According to TPSS, InSrN (space group P42/mmc) has a density of electronic states g(E) within roughly 0.2 eV on either side of the Fermi level of 0.490 states/eV per atom.
At the r²SCAN level, orthorhombic NiCu2 (space group Immm) (remark: doubtful) shows a density of electronic states g(E) within roughly 0.2 eV on either side of the Fermi level of 0.522 states/eV per atom.
At the PBEsol level, epsilon-zirconium dihydride (space group I4/mmm) shows a density of electronic states g(E) within roughly 0.2 eV on either side of the Fermi level of 0.214 states/eV per atom and an avg. Fermi velocity vF of 4.344 10⁵ m/s.
According to LDA, hexagonal Ti2SiGe (space group P-6m2) (biaxial ε∥ = -1%, (11-20) plane) (remark: doubtful) has a density of electronic states g(E) within roughly 0.2 eV on either side of the Fermi level of 0.468 states/eV per atom.
According to r²SCAN, RuCoAl2 (space group Fm-3m) has a density of electronic states g(E) within roughly 0.2 eV on either side of the Fermi level of 0.380 states/eV per atom and an avg. Fermi velocity vF of 6.042 10⁵ m/s.
According to PBEsol, monoclinic CoCuAl5 (space group Cm) (-1.2% uniaxial strain parallel to [010]) has a density of electronic states g(E) within roughly 0.2 eV on either side of the Fermi level of 0.365 states/eV per atom, a strain energy per atom of 1.334 meV/atom and a σ_uniaxial (tensile > 0) of -2.605 GPa.
According to PBE, tetragonal MoAs (molybdenum monoarsenide) (space group I41md) has a density of electronic states g(E) within roughly 0.2 eV on either side of the Fermi level of 0.700 states/eV per atom and an avg. Fermi velocity vF of 3.474 10⁵ m/s.
According to LDA, CaCdGe (space group P-62m) has a density of electronic states g(E) within roughly 0.2 eV on either side of the Fermi level of 0.100 states/eV per atom.
According to PBE, rhombohedral GeSi7 (space group R3) has a density of electronic states g(E) within roughly 0.2 eV on either side of the Fermi level of 0.093 states/eV per atom.
According to BLYP, a sheet of SrHfTe6 has a density of electronic states g(E) within roughly 0.2 eV on either side of the Fermi level of 0.465 states/eV per atom.
According to LDA, trigonal HfZrSe3Te (space group P3m1) (biaxial ε∥ = +1%, (0001) plane) has a density of electronic states g(E) within roughly 0.2 eV on either side of the Fermi level of 0.189 states/eV per atom.
According to PBE, orthorhombic LaZn2Pt3 (space group Cmmm) (remark: doubtful: the k-mesh, or the interpolation on it, may be too coarse) has a density of electronic states g(E) within roughly 0.2 eV on either side of the Fermi level of 0.530 states/eV per atom.